Computed values

| Compound | Symmetry | Case | Functional | Remark | Net p spin on the atom (in its PAW sphere) [electrons] |
|---|---|---|---|---|---|
| tetragonal rutile SnO₂ | - | substitutional carbon on the oxygen site, charge +3, spin 1/2, about C1 symmetry, nucleus: O with 1 C at 1.37 Å and 2 Sn at 2.12 to 2.17 Å, 1.37 Å from the atom with the most spin | hybrid DFT (HSE06) | this charge is never the stable one; a lower, rearranged state exists | 0.125 |
| zinc blende BN | - | carbon–carbon defect pair (C_N–C_N), charge -1, spin 1/2, about C2v symmetry, nucleus: N with 4 B at 1.55 to 1.58 Å, 2.56 Å from the atom with the most spin, mean of 4 alike | hybrid DFT (HSE06) | - | 0.009 |
| bixbyite Y₂O₃ | - | substitutional copper on the yttrium site, charge +1, spin 1/2, on the Y site with 6 O at a mean 2.28 Å, about C1 symmetry, nucleus: O with 4 Y at 2.28 to 2.37 Å, 2.7 Å from the atom with the most spin | hybrid DFT (HSE06) | - | 0.097 |
| theta-Al₂O₃ | No. 12 | hydrogen–hydrogen defect pair (Hᵢ–Hᵢ), charge -1, spin 1/2, about C1 symmetry, nucleus: O with 1 H at 1.50 Å and 3 Al at 1.84 to 1.92 Å, 1.5 Å from the atom with the most spin | hybrid DFT (HSE06) | this charge is never the stable one | 0.179 |
| zircon-type HfSiO₄ | - | lanthanum–vacancy defect pair (La_Hf–V_O), charge 0, spin 1/2, about Cs symmetry, nucleus: O with 1 Si at 1.61 Å and 2 Hf at 2.21 to 2.25 Å, 1.61 Å from the atom with the most spin | hybrid DFT (HSE06) | this charge is never the stable one | 0.063 |
| m-HfO₂ | - | tantalum–nitrogen defect pair (Ta_Hf–Nᵢ), charge +1, spin 1/2, about C1 symmetry, nucleus: O with 4 Hf at 2.13 to 2.29 Å, 2.79 Å from the atom with the most spin | hybrid DFT (HSE06) | this charge is never the stable one | 0.009 |
| wurtzite GaN | P63mc | Ca on Ga's site next to F on N's site, charge 0, spin 1/2, about C1 symmetry, nucleus: N with 4 Ga at 1.93 to 1.96 Å, 1.96 Å from the atom with the most spin, the lower in isotropic coupling's size of 2 such | hybrid DFT (HSE06) | this charge is never the stable one | 0.050 |
| wurtzite AlN | No. 186 | beryllium–yttrium defect pair (Be_Al–Y_Al), charge 0, spin 1/2, about C1 symmetry, nucleus: N with 4 Al at 1.85 to 1.90 Å, 2.83 Å from the atom with the most spin | hybrid DFT (HSE06) | - | 0.019 |
| MgO | Fm-3m | Sc on Mg's site next to a vacancy of Mg, charge 0, spin 1/2, about Cs symmetry, nucleus: O with 6 Mg at 2.08 to 2.14 Å, 2.93 Å from the atom with the most spin | hybrid DFT (HSE06) | HSE06, which gave the structure, may spread the hole too far | 0.027 |
| α-quartz SiO2 | P3221 | S on O's site next to Zr on Si's site, charge +3, spin 1/2, about C1 symmetry, nucleus: O with 2 Si at 1.59 to 1.64 Å, 3.01 Å from the atom with the most spin | hybrid DFT (HSE06) | - | 0.007 |
| sinoite (Si₂N₂O) | - | boron–carbon defect pair (B_Si–C_N), charge -1, spin 1/2, about C1 symmetry, nucleus: O with 1 B at 1.49 Å and 1 Si at 1.59 Å, 2.56 Å from the atom with the most spin | hybrid DFT (HSE06) | - | 0.021 |
| monoclinic ZrO2 | P21/c | Ge on Zr's site next to Ge on Zr's site, charge +1, spin 1/2, about Ci symmetry, nucleus: O with 1 Ge at 1.85 Å and 2 Zr at 2.26 to 2.73 Å, with the most spin, mean of 2 alike | hybrid DFT (HSE06) | - | 0.416 |
| HfZrO4 | Pc | N on O's site next to Sc on Hf's site, polar orthorhombic phase, Hf and Zr in alternate (001) planes, charge +1, spin 1/2, on the O site with 2 Hf and 1 Zr at a mean 2.11 Å, about C1 symmetry, nucleus: N with 1 O at 1.39 Å, 1 Sc at 2.08 Å and 1 Zr at 2.21 Å, part of the defect and with the most spin | hybrid DFT (HSE06) | - | 0.516 |
| β-Ga2O3 | C2/m | Ti on Ga's site next to a vacancy of Ga, charge +1, spin 1/2, on the Ga site with 4 O at a mean 1.84 Å and the Ga site with 4 O at a mean 1.84 Å, about C2 symmetry, nucleus: O with 4 Ga at 1.88 to 2.10 Å, 2.79 Å from the atom with the most spin, mean of 2 alike | hybrid DFT (HSE06) | the ground state is unsure; may be spin-contaminated | 0.018 |
| hexagonal La2O3 | P-3m1 | Sb on La's site, charge +1, spin 1/2, about C3v symmetry, nucleus: O with 1 Sb at 1.99 Å and 3 La at 2.44 to 2.45 Å, 1.99 Å from the atom with the most spin | hybrid DFT (HSE06) | this charge is never the stable one | -0.006 |
| wurtzite ZnO | No. 186 | interstitial nitrogen atom, charge 0, spin 1/2, about Cs symmetry, nucleus: O with 1 N at 1.36 Å and 2 Zn at 1.97 Å, 1.36 Å from the atom with the most spin | hybrid DFT (HSE06) | - | 0.145 |